First-principles data

When SiCl3OC(CH3)(CHC(CH3)(O))* → acac* + SiCl3* over ScSi(010), Sc/Si termination, axes c < a < b (acac: acetylacetonate) is calculated with harmonic transition-state theory on rev-vdW-DF2 (remark: this method missed its lab check on barriers; the path may rise further; it probably has a faster way to split; only an estimate, as no saddle converged), the base-10 logarithm of the per-site reverse rate constant in s⁻¹ at 300 °C and unit coverages is -4.6 and the log10 of the reactive uptake coefficient per gas-surface collision at T = 300 °C is 0.0. When an O atom (bonded to 4 In; 2.68 Å from the defect) at an O vacancy holding two H (charge 0; as two H on metals; the missing O was bonded to 3 In; nearest metals In at 2.1 Å, In at 2.2 Å, In at 2.2 Å, In at 3.0 Å and In at 3.4 Å) in amorphous InGaZnO_x (In/Ga/Zn molar ratio 4/1/1) is calculated with DFT-r2SCAN (remark: such values missed their lab check; a learned potential made the glass), the ¹⁷O QCC (C_Q) is 2.08 MHz and the η (EFG) is 0.66. When polar orthorhombic (Pca21) HfO2 with Ca on 6.25% of the cation sites and compensating vacancies on 3.12% of the O sites ((001) film at +2% biaxial strain, one quasi-random Hf30Ca2O62 cell, uniform polarization reversal through the tetragonal structure) is calculated with HSE06 on r2SCAN+rVV10 geometries (remark: not checked against measurements), the energy barrier for polarization reversal is 49.4 meV per formula unit. When gaseous SbPhCl2 (name: dichloro(phenyl)antimony) is calculated with binary-encounter-Bethe (BEB) theory on G0W0 levels//ωB97X-D3(BJ) (remark: this method missed its lab check), the maximum of the total ionization cross section σ_ion(E) for electron collisions is 25.2 Å². We ran ωB97M-V/C-PCM//B3LYP-D4 on H2O2 cleavage of the In-N bond in InF2(H2O)-NHIn(OH)2(H2O), a cluster model of InN, in aqueous solution, with the O-O bond of H2O2 left intact (3 extra explicit H2O, [etchant] = 1 M, incoming ligand coordinates to the metal first) (remark: this method missed its lab check; includes the metal's uptake of water; the metal may hold too few waters; forms with a further bridge, which can be much lower, were left out) and found that its G(reactant complex) − G(separated reactants) at 25 °C is -72.9 kJ mol⁻¹, its Gibbs free energy of the first transition state (In-O bond formation) relative to the separated reactants at 25 °C is -38.2 kJ mol⁻¹, its G_rel of the intermediate after coordination of a new non-water ligand to the metal and before bond cleavage (25 °C, reference: separated reactants) is -72.2 kJ mol⁻¹, its ΔG(separated reactants → TS2) for In–N bond cleavage with 2 transfers of H at 25 °C is -1.6 kJ mol⁻¹ and its ΔG(separated reactants → product complex) at 25 °C is -87.8 kJ mol⁻¹. When the vapor-phase conversion of GaHF2 and AlH3 into GaH2F and AlH2F by exchange of ligands is calculated with r2SCAN-D4//ωB97X-D3(BJ) (remark: not checked against measurements), the 298 K reaction enthalpy is -99.7 kJ mol⁻¹. We ran r2SCAN+rVV10//rev-vdW-DF2 on CH3CH2OH(a) → CH2CH2OH(a) + H(a) on Ru(0001) precovered with 1.3 2,3-dimethylbutadiene/nm² (1.59 nm² cell, dmbd: 2,3-dimethylbutadiene) (remark: the same calculation in rev-vdW-DF2 missed its lab check on clean surfaces' barriers) and found that its intrinsic activation energy of the surface step, from the adsorbed reactant is 0.67 eV and its reverse reaction barrier with respect to separately adsorbed products is 0.82 eV. When interstitial Rh in amorphous GeSe2 (defect charge +1, EF at mid-gap, mean over cells (lowest-energy site in each)) is calculated with HSE06 on r2SCAN geometries (remark: not checked against measurements; a learned potential made the glass; the guest binds to a flaw of the glass in some cells), the solution energy with a gas-phase Rh atom as reference is -5.54 eV. When the point defect Os_Ti in rutile (TiO2) (total magnetization (μB): 2 for q = 0, 1 for q = -1) is calculated with DFT-HSE06 (remark: depends on the cell's size; such values missed their lab check), the lattice relaxation energy in charge state 0, starting from the relaxed structure of charge state -1 is 0.68 eV, the Huang-Rhys parameter for charge state 0, from the relaxed geometry of charge state -1 is 20, the 1D effective phonon energy ħΩ, charge 0, 0/-1 CCD is 24 meV, the lattice relaxation energy in charge state -1, starting from the relaxed structure of charge state 0 is 0.61 eV, the Huang-Rhys parameter for charge state -1, from the relaxed geometry of charge state 0 is 18 and the 1D effective phonon energy ħΩ, charge -1, 0/-1 CCD is 23 meV. When the product complex in the PtF5 + SiCl3F abstraction channel of the gas-phase PtF6 + SiCl3 reaction (S = 1/2) is calculated with ωB97M-V//ωB97X-D3(BJ) (remark: not checked against measurements; strong spin-orbit coupling is left out), the enthalpy relative to the separated reactants at 298 K is -585.7 kJ mol⁻¹. We ran r2SCAN on r2SCAN+rVV10 geometries on one H2 molecule in amorphous HfAl2O5 (at one cell's lowest site, centred 2.39 Å from the nearest atom of the undisturbed glass, closest contact H to O 2.16 Å) (remark: not checked against measurements; a learned potential made the glass; for the intact gas, which may also react with the glass) and found that its solution energy (relative to the free gas, negative if bound) is 0.25 eV. When an ordered monolayer of the amine C4H11N (R-NH2 → RNH2*, R = butyl) on pristine tetragonal W2N (001), isostructural with β-Mo2N is calculated with BEEF-vdW on rev-vdW-DF2 geometries (remark: not checked against measurements; the uncoated surface has a lower, rebuilt form; a small difference, which magnifies errors), the energy change per molecule added on taking the packing density from 3.64 to 5.46 per nm² (negative if energy is released) is -0.9 eV.